First-principles data

Formula & System & Theory & Remark & Log10 of the rate constant in cm³ molecule⁻¹ s⁻¹ (100 °C, high-pressure limit) & Log10 of the rate constant in cm³ molecule⁻¹ s⁻¹ (200 °C, high-pressure limit) & Log10 of the rate constant in cm³ molecule⁻¹ s⁻¹ (300 °C, high-pressure limit) & Log10 of the rate constant in cm³ molecule⁻¹ s⁻¹ (400 °C, high-pressure limit) \\
\hline
the gas-phase protolysis Si(CH3)(N(CH3)2)(OCH3)2 + CH3OH → Si(N(CH3)2)(OCH3)3 + CH4 & - & transition-state theory with Eckart tunneling on ωB97M-V//ωB97X-D3(BJ) & this method missed its lab check on rates & -38.8 & -34.1 & -30.9 & -28.6 \\
gas-phase reaction HfCp2Cl2 + SiH(OSiH3)3 → HfHCpCl2 + Si(OSiH3)3(cyclo[CHCHCHCHCH]) & second reactant: a molecular model of a hydride; surface modeled: silica & transition-state theory with Eckart tunneling on PBE0-D3(BJ)//ωB97X-D3(BJ) & not checked against measurements & -38.4 & -33.9 & -30.8 & -28.7 \\
the gas-phase ligand exchange MoO2F2 + SiCl4 → MoO2ClF + SiCl3F & - & transition-state theory with Eckart tunneling on PBE0-D3(BJ)//ωB97X-D3(BJ) & not checked against measurements & -24.1 & -22.1 & -20.8 & -19.9 \\
gas-phase proton-transfer reaction HfH$_2$(CH$_3$O)$_2$ + H$_2$ → HfH$_3$(CH$_3$O) + CH$_3$OH & - & transition-state theory with Eckart tunneling on ωB97M-V//ωB97X-D3(BJ) & this method missed its lab check on rates; in ωB97M-V at 300 °C it's limited by the products' separation, so only an upper bound & -35.5 & -29.6 & -26.0 & -23.8 \\
bimolecular gas-phase exchange Hf(CH$_3$O)$_4$ + SiH$_2$Cl$_2$ → Hf(CH$_3$O)$_3$Cl + SiH$_2$ClOCH$_3$ & - & transition-state theory with Eckart tunneling on PW6B95-D3(BJ)//ωB97X-D3(BJ) & not checked against measurements; overstated, as the saddle lies below the reactants & -12.5 & -13.1 & -13.4 & -13.6 \\
gas-phase proton-transfer reaction TaCl$_3$I$_2$ + HI → TaCl$_2$I$_3$ + HCl & - & transition-state theory with Eckart tunneling on PBE0-D3(BJ)//ωB97X-D3(BJ) & the same calculation in ωB97M-V missed its lab check on rates & -16.4 & -15.9 & -15.5 & -15.2 \\
gas-phase protolysis Pt(acac)2 + HN(CH3)2 → Pt(N(CH3)2)(acac) + Hacac & Hacac: acetylacetone (enol), acac: acetylacetonate & transition-state theory with Eckart tunneling on PBE0-D3(BJ)//ωB97X-D3(BJ) & the same calculation in ωB97M-V missed its lab check on rates & -27.3 & -24.5 & -22.7 & -21.4 \\
bimolecular gas-phase exchange RuCl4 + SiH2Cl2 → RuHCl3 + SiHCl3 & - & transition-state theory with Eckart tunneling on r2SCAN-D4//ωB97X-D3(BJ) & not checked against measurements; a ground state's spin is unsure & -23.8 & -22.0 & -20.8 & -19.9 \\
the gas-phase ligand exchange InHF2 + SiH4 → InH2F + SiH3F & - & transition-state theory with Eckart tunneling on PBE0-D3(BJ)//ωB97X-D3(BJ) & not checked against measurements; overstated, as the saddle lies below the reactants & -13.2 & -13.2 & -13.1 & -13.0 \\
bimolecular gas-phase exchange RhF$_6$ + SiCl$_4$ → RhClF$_5$ + SiCl$_3$F & - & transition-state theory with Eckart tunneling on PBE0-D3(BJ)//ωB97X-D3(BJ) & not checked against measurements; in ωB97M-V at 300 °C it's limited by collisions, so only an upper bound; overstated, as the saddle lies below the reactants; a second search found a slower path, over a saddle & -11.2 & -11.8 & -12.1 & -12.3 \\
gas-phase protolysis MgCp2 + HI → MgCpI + CpH & - & transition-state theory with Eckart tunneling on r2SCAN-D4//ωB97X-D3(BJ) & the same calculation in ωB97M-V missed its lab check on rates & -15.5 & -14.9 & -14.5 & -14.2 \\
gas-phase protolytic ligand exchange between WCl$_6$ and (CH$_3$)$_3$CNH$_2$ forming W((CH$_3$)$_3$CNH)Cl$_5$ and HCl & - & transition-state theory with Eckart tunneling on PW6B95-D3(BJ)//ωB97X-D3(BJ) & the same calculation in ωB97M-V missed its lab check on rates & -27.4 & -24.8 & -23.1 & -21.9 \\
gas-phase conversion of IrCl3 to Ir(SiHCl2)Cl2 via silylation by SiH2Cl2 with release of HCl & - & transition-state theory with Eckart tunneling on r2SCAN-D4//ωB97X-D3(BJ) & not checked against measurements; overstated, as the saddle lies below the reactants; strong spin-orbit coupling is left out & -9.6 & -9.5 & -9.5 & -9.6 \\
gas-phase protolysis TaH3Cp2 + CH3CH2OH → TaH2(CH3CH2O)Cp2 + H2 & - & transition-state theory with Eckart tunneling on ωB97M-V//ωB97X-D3(BJ) & this method missed its lab check on rates & -32.6 & -28.8 & -26.3 & -24.6 \\
gas-phase protolytic ligand exchange between PtF$_6$ and (CH$_3$)$_3$CNH$_2$ forming Pt((CH$_3$)$_3$CNH)F$_5$ and HF & - & transition-state theory with Eckart tunneling on r2SCAN-D4//ωB97X-D3(BJ) & the same calculation in ωB97M-V missed its lab check on rates; in ωB97M-V at 300 °C it's limited by collisions, so only an upper bound; overstated, as the saddle lies below the reactants; strong spin-orbit coupling is left out & -9.5 & -9.5 & -9.7 & -10.0 \\
Co(CH$_2$CHCH$_2$)(CO)$_2$ + CH$_3$OH → CoH(CH$_2$CHCH$_2$)(CH$_3$O)(CO)$_2$ (gas phase, oxidative addition) & - & transition-state theory with Eckart tunneling on PBE0-D3(BJ)//ωB97X-D3(BJ) & the same calculation in ωB97M-V missed its lab check on rates; may be far slower at low pressure & -34.1 & -30.1 & -27.4 & -25.4 \\
gas-phase protolysis PtH(CH3)(cod) + H2 → PtH2(cod) + CH4 & cod: 1,5-cyclooctadiene & transition-state theory with Eckart tunneling on ωB97M-V//ωB97X-D3(BJ) & this method missed its lab check on rates & -26.5 & -23.6 & -21.6 & -20.3 \\
gas-phase abstraction process Al(CH$_3$CH(CH$_3$)O)(CH$_3$)$_2$ + CF$_3$ → Al(CH$_3$C(CH$_3$)O)(CH$_3$)$_2$ + CHF$_3$ & - & transition-state theory with Eckart tunneling on PBE0-D3(BJ)//ωB97X-D3(BJ) & - & -15.4 & -15.4 & -15.3 & -15.2 \\
gas-phase proton-transfer reaction TaI$_5$ + CH$_3$CH$_2$OH → Ta(CH$_3$CH$_2$O)I$_4$ + HI & - & transition-state theory with Eckart tunneling on PW6B95-D3(BJ)//ωB97X-D3(BJ) & the same calculation in ωB97M-V missed its lab check on rates & -14.2 & -14.3 & -14.4 & -14.4 \\
the gas-phase protolysis BBr2Cl + HCl → BBrCl2 + HBr & - & transition-state theory with Eckart tunneling on PBE0-D3(BJ)//ωB97X-D3(BJ) & the same calculation in ωB97M-V missed its lab check on rates & -22.6 & -20.5 & -19.2 & -18.2 \\
bimolecular gas-phase exchange SiBr$_4$ + SiH$_2$Cl$_2$ → SiHBr$_3$ + SiHBrCl$_2$ & - & transition-state theory with Eckart tunneling on r2SCAN-D4//ωB97X-D3(BJ) & not checked against measurements & -38.5 & -33.5 & -30.2 & -27.9 \\
the gas-phase abstraction Co(EtCp)2 + H → Co(cyclo[C(CHCH3)CHCHCHCH])(EtCp) + H2 & - & transition-state theory with Eckart tunneling on PW6B95-D3(BJ)//ωB97X-D3(BJ) & not checked against measurements & -11.5 & -11.3 & -11.1 & -11.0 \\
gas-phase ligand exchange Cu(hfac)(vtms) + BH3 → CuH(vtms) + BH2OC(CF3)(CHC(CF3)(O)) & hfac: hexafluoroacetylacetonate, vtms: vinyltrimethylsilane, SiC5H12 & transition-state theory with Eckart tunneling on r2SCAN-D4//ωB97X-D3(BJ) & not checked against measurements; overstated, as the saddle lies below the reactants & -12.1 & -11.0 & -10.6 & -11.0 \\
vapor-phase protolysis Ir(hfac)(CO)$_2$ + HCl -> IrCl(CO)$_2$ + Hhfac & Hhfac: hexafluoroacetylacetone (enol), hfac: hexafluoroacetylacetonate & transition-state theory with Eckart tunneling on ωB97M-V//ωB97X-D3(BJ) & this method missed its lab check on rates & -23.6 & -21.3 & -19.8 & -18.7 \\